r2SCAN predicts that tetragonal FePdPtAu intermetallic [P4mm] has a Fe atomic magnetic moment μ(Fe) of 3.43 Bohr magnetons, a Pd atomic magnetic moment μ(Pd) of 0.29 Bohr magnetons and a Pt atomic magnetic moment μ(Pt) of 0.36 Bohr magnetons.

r2SCAN predicts that the 193Ir Mössbauer parameters of monoclinic Ba6IrAg2 intermetallic [P21/c] has an Ir IS vs. Ir metal of 3.36 mm/s.

r2SCAN predicts that tetragonal Ca2Au4Ga3Ge (calcium gold gallium germanide) [P-4m2] has a product of resistivity and electron mean free path along the least favourable axis of 61.2 ×10⁻¹⁶ Ω m².

r2SCAN predicts that orthorhombic Y3Mg2Ag3 intermetallic [Immm] has a lightness (L*) of 82, a CIELAB a* (+ red, − green) of -1, a CIELAB b* of 10 and a colour coordinate C* (CIELAB) of 10.

r2SCAN predicts that tetragonal La2Pd4Ga3Bi intermetallic [P-4m2] has a calculated fundamental gap including spin–orbit effects of 0.00 eV.

r²SCAN+rVV10 predicts that monoclinic RbPb3Br7 (rubidium lead bromide) [C2/m] has a n(Rb 4p) per atom summed over filled states of 6.0, a centroid of the occupied Rb 4p PDOS (E_VBM = 0) of -9.74 eV, a n(Pb 6s) per atom summed over filled states of 2.0, a centroid of the occupied Pb 6s PDOS (E_VBM = 0) of -6.50 eV, a n(Pb 6p) per atom summed over filled states of 1.4 and a n(Br 4p) per atom summed over filled states of 5.4.

r2SCAN gives triclinic TlSr2OsO6 (thallium strontium osmium oxide) [P1] a Curie point temperature of 10 K, a magnetic transition temperature (MFA) of 24 K, a Curie–Weiss temperature of 24 K and a bandwidth of spin-wave excitations of 11 meV.

r2SCAN predicts that BiScO3 [R3c] has a mean Bader basin volume V_Bader of Bi of 18.9 Å^3, a mean Bader basin volume V_Bader of Sc of 8.4 Å^3 and a mean Bader basin volume V_Bader of O of 13.9 Å^3.

r2SCAN gives Sr3Cu2Au4 [C2/m] a d_NN(Cu–Au) of 2.54 Å and a d_NN(Sr–Au) of 3.25 Å.

r2SCAN gives CaPd5Si2 [Immm] a 44 component of the elastic stiffness tensor in Voigt notation of 39.2 GPa, a 55 component of the elastic stiffness tensor in Voigt notation of 79.9 GPa and a 66 component of the elastic stiffness tensor in Voigt notation of 58.3 GPa.

r2SCAN gives orthorhombic Mg5WRh6 intermetallic [Immm] a shear elastic modulus of 77.0 GPa, an E of 196 GPa, a Poisson ratio of 0.27, a D_calc of 8.65 g/cm³, a bulk modulus under hydrostatic loading of 145 GPa and an A^U of 0.12.

r²SCAN+rVV10 predicts that monoclinic La4 N2 Se2 Te1 [C2/m] has a pressure coefficient of the band gap dE_g/dP of -46.5 meV/GPa, a calculated band gap volume deformation potential of 1.76 eV, a calculated volume deformation potential of the minimum direct band gap of 3.05 eV and a bulk modulus under hydrostatic loading of 37.8 GPa.

r²SCAN+rVV10 gives monoclinic RaAgAmS3 (radium silver americium sulfide) [C2/m] a n(Ag 4d) per atom summed over filled states of 9.8, a centroid of the occupied Ag 4d PDOS (E_F = 0) of -3.63 eV, a n(Am 6d) per atom summed over filled states of 2.0, a n(Am 5f) per atom summed over filled states of 6.4, a centroid of the occupied Am 5f PDOS (E_F = 0) of -0.84 eV and a n(S 3p) per atom summed over filled states of 4.9.

r²SCAN+rVV10 gives monoclinic Tl2Sc2NpS6 (thallium scandium neptunium sulfide) [C2/m] a largest local spin moment inside an integration sphere of 2.92 Bohr magnetons.

r2SCAN gives PdCu14Al [Amm2] a NN Cu–Cu separation of 2.51 Å and a d_NN(Pd–Al) of 2.54 Å.

r2SCAN gives orthorhombic WIr2 intermetallic [Cmcm] a DOS at the Fermi level (SOC included) of 0.58 per eV per atom and an atomisation energy per atom including spin-orbit effects of 7.13 eV per atom.

r²SCAN+rVV10 predicts that orthorhombic Ac3US7 (actinium uranium sulfide) [Cmcm] has a n(S 3p) per atom summed over filled states of 4.5 and a centroid of the occupied S 3p PDOS (E_VBM = 0) of -1.87 eV.

r²SCAN with spin–orbit coupling predicts that monoclinic Al2 Br1 Cl1 Te2 [Cm] has a valence-band spin splitting of 0.00 meV, a linear spin-splitting coefficient for holes of 0.09 eV Å and a magnitude of the conduction-band spin splitting of 0.00 meV.

r2SCAN predicts that trigonal La3Cu2Au intermetallic [P-3m1] has a formation enthalpy of -0.35 eV per atom.

r2SCAN gives rhombohedral BaCaPdAu intermetallic [R3m] an EFG V_zz (Ba) of -4.41 ×10²¹ V/m², a Ba-site field-gradient asymmetry parameter of 0.00, a magnitude of e²qQ/h at the Ba site of 25.2 MHz, a Ba NQR frequency ν_NQR (highest line) of 12.6 MHz, an EFG V_zz (Ca) of 4.75 ×10²¹ V/m² and a Ca-site field-gradient asymmetry parameter of 0.00.

r²SCAN+rVV10 predicts that rhombohedral Cl1 Cs2 F1 [R-3m] has a d_NN(Cs–F) of 3.03 Å and a d_NN(Cs–Cl) of 3.40 Å.

r²SCAN+rVV10 predicts that rhombohedral Rb4HgBi2 intermetallic [R-3m] has a density of states effective mass for electrons of 0.23 m_e, a conduction band effective density of states N_c at 300 K of 2.7e+18 cm⁻³, a gap to the next-higher conduction band of 1.53 eV, a hole effective mass m_p* of 2.9 m_e, a valence band DOS mass of 9.7 m_e and a valence band effective density of states N_v at 300 K of 7.6e+20 cm⁻³.

r²SCAN+rVV10 gives monoclinic C9H11N3O4 [P21] a d_NN(H–N) of 1.01 Å, a d_NN(H–O) of 1.04 Å, a d_NN(C–H) of 1.08 Å, a d_NN(C–O) of 1.23 Å and a d_NN(C–N) of 1.34 Å.

r²SCAN+rVV10 gives orthorhombic KCuS (potassium copper sulfide) [Pnma] a d_NN(Cu–S) of 2.14 Å and a d_NN(K–S) of 3.12 Å.

r2SCAN predicts that orthorhombic PdPt5Sn2 intermetallic [Pbam] has an ε_1 at 633 nm of 7.7 and an ε″(633 nm) of 45.

r²SCAN+U gives Pb4MnSb3O13 [Cm] an E_hull of 0.0 meV atom⁻¹, a D_calc of 8.32 g/cm³ and a formation energy per atom including spin-orbit coupling of -1.584 eV per atom.

r2SCAN predicts that orthorhombic VIrPd2 intermetallic [Amm2] has a plasma frequency ω_p of 3.03 eV, a root mean square (RMS) electron velocity on the Fermi surface of 2.58 ×10⁵ m/s, a product of resistivity and mean free path of 15.9 ×10⁻¹⁶ Ω m², a minimum plasma frequency of 2.12 eV, a maximum plasma energy ħω_p of 3.45 eV and a resistivity scaling figure of merit ρλ for the best axis of 12.3 ×10⁻¹⁶ Ω m².

HSE06 gives tetragonal Sc4Sn2C (scandium tin carbide) [I4/mmm] a calculated fundamental gap including spin–orbit effects of 0.00 eV.

r²SCAN+rVV10 gives orthorhombic Cs2RhVS4 (cesium rhodium vanadium sulfide) [Fddd] an E_hull of 69 meV atom⁻¹, an E_coh of 4.24 eV per atom and a D_calc of 3.91 g/cm³.

r2SCAN gives tetragonal MgRu2Ga2 intermetallic [P4/mbm] an ε_1 at 633 nm of -2.7 and an ε″(633 nm) of 15.

r2SCAN predicts that Ag2F5 [C2/m] has a calculated band gap of 0.34 eV.

r²SCAN+rVV10 gives Y5Se7 [C2/m] a plasma frequency ω_p of 2.04 eV, a root mean square (RMS) electron velocity on the Fermi surface of 5.65 ×10⁵ m/s, a product of resistivity and mean free path of 68.7 ×10⁻¹⁶ Ω m², a minimum plasma frequency of 0.92 eV, a maximum plasma energy ħω_p of 3.09 eV and a resistivity scaling figure of merit ρλ for the best axis of 30.7 ×10⁻¹⁶ Ω m².